Formula & Space group & Functional & Enthalpy of mixing ΔH$_{mix}$ from the R$\bar{3}$m end members AgInSe$_2$ and AgInTe$_2$ [meV atom⁻¹] & Average DOS within approximately ±0.4 eV of the Fermi level [states/eV per atom] \\
\hline
Ag$_3$In$_3$TeSe$_5$ & Cm, No. 8 & HSE06 hybrid DFT & 5.103 & 0.239 \\